HSE06+SOC run on orthorhombic calcium metaplumbate, hole transport finished: Seebeck coefficient α for a doping density of 1e+18/cm³ at 900 K = 783 uV/K, Seebeck coefficient α for a doping density of 1e+19/cm³ at 900 K = 584 uV/K, Seebeck coefficient α for a doping density of 1e+20/cm³ at 900 K = 387 uV/K, Seebeck coefficient α for a doping density of 1e+21/cm³ at 900 K = 196 uV/K
r²SCAN+SOC run on orthorhombic Al4CaBaO8 (Imm2), n-type carriers finished: Seebeck coefficient α for a doping density of 1e+18/cm³ at 600 K = -472 uV/K, Seebeck coefficient α for a doping density of 1e+19/cm³ at 600 K = -277 uV/K, Seebeck coefficient α for a doping density of 1e+20/cm³ at 600 K = -109 uV/K
HSE06+SOC run on rhombohedral SnSc2MgO6 (R3), hole transport finished: Seebeck coefficient α for a doping density of 1e+18/cm³ at 300 K = 798 uV/K, Seebeck coefficient α for a doping density of 1e+19/cm³ at 300 K = 599 uV/K, Seebeck coefficient α for a doping density of 1e+20/cm³ at 300 K = 402 uV/K, Seebeck coefficient α for a doping density of 1e+21/cm³ at 300 K = 211 uV/K
r²SCAN+rVV10 run on orthorhombic SrKPS4 (Pnma) finished: vibrational contribution to the free energy at 50 K = 40 meV per atom, vibrational contribution to the free energy at 100 K = 35 meV per atom, vibrational contribution to the free energy at 200 K = 16 meV per atom, vibrational contribution to the free energy at 298 K = -13 meV per atom, vibrational contribution to the free energy at 600 K = -143 meV per atom, vibrational contribution to the free energy at 1000 K = -373 meV per atom